Computed values

Q: What does DFT (r2SCAN) give for Ta3C2 (R-3m)?
A: The enthalpy of formation is -0.70 eV per atom.

Task: estimate the DFT (r2SCAN) result for WNiB2 (Pnma).
Answer: Ead of H using r²SCAN -0.82 eV, Ead of S using r²SCAN -2.73 eV and r2SCAN adsorption energy of H relative to that of S 1.91 eV

Q: What does DFT (r2SCAN) give for Hf₆Ni₁₆Ge₇ (No. 225)?
A: The atomic volume is 13.1 Å3/atom.

Q: What does DFT (r2SCAN) give for the (221) surface plane of Cu3Au-type NbIr₃?
A: The surface energy is 3.10 J/m^2.